Calculated properties

According to GGA-PBEsol, a (001)-oriented surface of Pd8InGa2 [Immm, orthorhombic] (6.1 Å film) has a workfunction of 5.01 eV.
According to SOGGA11, a neutral Ba monovacancy (V_Ba) in BaIr [R-3m, rhombohedral] (28-atom cell) has a spin polarization around the Fermi energy of 9.29 % and a maximum spin magnetic moment on a single atom of 0.058 Bohr magnetons.
At the SCAN+rVV10 level, a neutral O interstitial defect (O_i) in NaHCN2 [Pbcm, orthorhombic] (40-atom cell, from the pure elements) (remark: doubtful: it includes the strain energy of another functional's geometry) shows an E_f of -0.05 eV.
According to r²SCAN, a (010)-oriented surface of CsVSSe2 [P-1, triclinic] (13.1 Å film) has an electron affinity (EA) of 2.85 eV.
According to r2SCAN+D3(BJ), InSb4Te7 [P-3m1, trigonal] has a density of states N(E) averaged over approximately EF ± 0.4 eV of 0.232 states/eV per atom.
According to vdW-DF3-opt1, a (10-10)-oriented surface of Hf3Co2Zn3 [P-62m, hexagonal] (17.4 Å film) has a workfunction of 4.14 eV.
According to PET-OMat-S+D3(BJ) (machine-learned potential), a neutral Te interstitial in SbTeCl [P3m1] (27-atom cell, from the pure elements) has an E_f of 1.79 eV.
According to r²SCAN, FrRb2Br3 [P-3m1, trigonal] has an electron effective mass m* of 0.38 mₑ.
At the HSE level, Zn at the Al position (Zn_Al) (site 5 of 7) in Al7As6Sb [Cm, monoclinic] (1 in 21) shows a calculated largest energy gap near the Fermi level of 1.506 eV and a calculated occupied-unoccupied gap of 0.000 eV.
According to PET-OMAD-S (machine-learned potential), the (010) surface of Ag7Cu3 [Amm2] (6.0 Å film) has a surface energy γ of 1.26 J m⁻².
According to HSE, RaTe [Fm-3m, cubic] has a calculated energy band gap of 2.58 eV.
According to MN15, a neutral O interstitial in Hf2Se3Te [P2/m] (24-atom cell) (remark: doubtful) has a calculated largest energy gap near the Fermi level of 1.008 eV and a calculated occupied-unoccupied gap of 1.008 eV.